Computed values

| Crystal | Space group | System | Method | Remark | γ_surf [J/m2] |
|---|---|---|---|---|---|
| LaCuIn2 | Cmcm, #63 | (110) face, film 8.3 angstroms in thickness | r2SCAN+SOC | - | 1.03 |
| Ir4CuGa3 | I4/mmm, #139 | (100) face, film 6.4 angstroms in thickness | HISS | doubtful: it includes the strain energy of another functional's geometry | 2.15 |
| TaCu2Al | P4/mmm, #123 | (110) face, film 6.1 angstroms in thickness | r2SCAN+SOC | - | 2.01 |
| CsTlCu2Cl4 | I222, #23 | (100) face, film 14.7 angstroms in thickness | r2SCAN+D3(BJ)-ATM | doubtful: it includes the strain energy of another functional's geometry | 0.20 |
| ordered W0.25Mo0.75C | Pmn21, #31 | (100) face, film 4.3 angstroms in thickness | PET-OMAD-S (machine-learned potential) | - | 3.74 |
| Mg4Au2Sn | R-3m, #166 | (10-11) face, film 11.9 angstroms in thickness | PET-MAD-S 1.6 (machine-learned potential) | - | 0.89 |
| Ir3CuAl4 | P4/mmm, #123 | (110) face, film 10.5 angstroms in thickness | hybrid DFT (HSE06) | doubtful: it includes the strain energy of another functional's geometry | 1.91 |
| Y4PtZn2Al | R-3m | (11-20) surface, 7.5 Å film | DFT (r2SCAN) | - | 1.14 |
| Pd4CuIn | C2/m | (010) surface, 7.6 Å film | DFT (LDA) | doubtful: it includes the strain energy of another functional's geometry | 2.01 |
| ordered Mg0.5Cd0.5S | Cm, #8 | (010) face, film 10.2 angstroms in thickness | revTPSS | doubtful: it includes the strain energy of another functional's geometry | 0.49 |
| CdInSbSe | R3m | (11-20) surface, 9.0 Å film | DFT (r2SCAN) | - | 0.35 |
| CoVO4 | C2/m, #12 | (001) face, film 5.9 angstroms in thickness | DFT (r2SCAN) | - | 0.74 |
| GaAl2N2P | P3m1, #156 | (11-20) face, film 5.0 angstroms in thickness | PET-OMAD-S (machine-learned potential) | - | 1.14 |
| NiCuAl | Cmcm, #63 | (010) face, film 11.7 angstroms in thickness | hybrid DFT (HSE06) | doubtful: it includes the strain energy of another functional's geometry | 2.07 |
| Pt2GeSi2 | P21/m, #11 | (010) face, film 7.2 angstroms in thickness | TM | doubtful: it includes the strain energy of another functional's geometry | 1.63 |
| YPt2In | P21/m | (010) surface, 8.7 Å film | DFT (PBEsol) | - | 1.45 |